Simulation summary

We ran r2SCAN meta-GGA on aluminium fluoride (AlF3) [Im-3, no. 204] and found that its magnetic moment is 0.00 μB/atom.